Simulation summary

formula  space group  system  theory  remark  result
SiO2  No. 122  Sb_Si defect, 1 in 16  MS-B86bl  -  calculated HOMO-LUMO gap 0.719 eV
Sn2Ge3Se2Te3  No. 160  Se_Te^× defect (next to 3 Ge), 40-atom cell  LDA  -  calculated HOMO-LUMO gap 0.156 eV
Sc6InAlN8  No. 111  V_Sc^× defect (site 2 of 3), 32-atom cell  PBE0-1/3  -  calculated HOMO-LUMO gap 0.000 eV
TiBi2FeO6  R3  -  r2SCAN+rVV10  -  calculated HOMO-LUMO gap 0.639 eV
scheelite-type BaWO4  No. 88  Ru_W defect, 10% Ru  PBEsol  -  calculated HOMO-LUMO gap 0.739 eV
Ge4Sb4S5Te5  No. 1  Cl_S defect (site 4 of 5), 1 in 10  HSE06  -  calculated HOMO-LUMO gap 0.000 eV
PtS  No. 84  Ru_Pt defect (site 3 of 3), 12.5% Ru  optB88-vdW  -  calculated HOMO-LUMO gap 0.000 eV
rock-salt CaO  -  Si_O defect, 1 in 16  HSE06  -  calculated HOMO-LUMO gap 0.000 eV; cell spin magnetic moment 2 Bohr magnetons; largest atomic spin magnetic moment 0.529 Bohr magnetons
Ge3Si11  No. 8  V_Si^× defect (site 3 of 11), 28-atom cell  HSE06  -  calculated HOMO-LUMO gap 0.000 eV
SnSi6  C2/m  neutral Sn vacancy, 42-atom cell  TASK  -  calculated HOMO-LUMO gap 0.174 eV
In4GaB2As7  Imm2  neutral In vacancy (site 1 of 2), 28-atom cell  HSE06  -  calculated HOMO-LUMO gap 0.000 eV
K2PdF6  No. 164  Pd_i^× defect, 27-atom cell  HISS  -  calculated HOMO-LUMO gap 2.442 eV
stannite Cu$_{2}$ZnSnS$_{4}$  -  substitutional rhenium on the tin site, 1 of 5 replaced  LDA  -  calculated HOMO-LUMO gap 0.000 eV
La5Ru3Ga2  No. 199  Ru_La^× defect (4-fold site), 40-atom cell  r²SCAN  -  calculated HOMO-LUMO gap 0.000 eV
CdVO3  No. 62  Vac_O^× defect (4-fold site), 40-atom cell  PBEsol  -  calculated HOMO-LUMO gap 0.112 eV
CuPN2  I-42d  Te substituting for P, 1 in 8  HSE06  -  calculated HOMO-LUMO gap 1.011 eV; cell spin magnetic moment 1 Bohr magnetons; largest atomic spin magnetic moment 0.158 Bohr magnetons
Ta6NbVC4  No. 156  -  r2SCAN+D3(BJ)-ATM  -  calculated HOMO-LUMO gap 0.000 eV
MgNi4O8  No. 166  -  PBEsol  doubtful: the moment doesn't fit the electron count, so bands are partly filled on this k-mesh  calculated HOMO-LUMO gap 0.000 eV
In6GaP4As3  No. 8  As_In^× defect (site 5 of 6), 42-atom cell  r2SCAN+D3(BJ)  -  calculated HOMO-LUMO gap 0.047 eV
SnGe7  P-4m2  Ga substituting for Sn, 1 in 4  vdW-DF3-opt1  -  calculated HOMO-LUMO gap 0.000 eV
AgVF6  No. 132  Vac_F^× defect (site 2 of 2), 32-atom cell  DD-PBE0  -  calculated HOMO-LUMO gap 2.335 eV; cell spin magnetic moment 1 Bohr magnetons; largest atomic spin magnetic moment 0.809 Bohr magnetons
CdSnO2  No. 25  Cd_Sn^× defect (site 1 of 2), 24-atom cell  HSE06+D3(BJ)  doubtful: a label or description may not fit the structure that was computed  calculated HOMO-LUMO gap 0.769 eV
K4PbF6  No. 167  V_Pb^× defect, 44-atom cell  CAM-B3LYP  -  calculated HOMO-LUMO gap 5.208 eV
InGa3Te2Se2  No. 160  Fe_Ga defect (next to 1 Ga and 3 Se), 1 in 12  r2SCAN+rVV10  doubtful: the moment doesn't fit the electron count, so bands are partly filled on this k-mesh  calculated HOMO-LUMO gap 0.000 eV
Zn2Sn2As3Sb  C2  Au substituting for Zn, 1 in 8  HSE06  -  calculated HOMO-LUMO gap 0.000 eV
KAuTe  No. 194  -  r²SCAN  -  calculated HOMO-LUMO gap 0.000 eV
Ga5AlAs3Sb3  No. 6  Zn_Ga defect (site 3 of 5), 1 in 10  LDA  -  calculated HOMO-LUMO gap 0.000 eV
Ga4Al2P3Sb3  P3m1  Zn substituting for Ga (site 4 of 4), 1 in 12  r²SCAN  -  calculated HOMO-LUMO gap 0.000 eV
RhSbO4  No. 109  -  WC  -  calculated HOMO-LUMO gap 0.153 eV
Mo4S7Te  No. 156  In_Mo defect (site 4 of 4), 1 in 12  HSE12  doubtful: the moment doesn't fit the electron count, so bands are partly filled on this k-mesh  calculated HOMO-LUMO gap 0.000 eV; cell spin magnetic moment 2 Bohr magnetons; largest atomic spin magnetic moment 0.422 Bohr magnetons
MoOCl3  C2  N substituting for O, 1 in 6  HISS  -  calculated HOMO-LUMO gap 2.276 eV; cell spin magnetic moment 5 Bohr magnetons
24R-SiC  -  Ge_C defect (site 3 of 8), 12.5% Ge  HSE06  -  calculated HOMO-LUMO gap 0.000 eV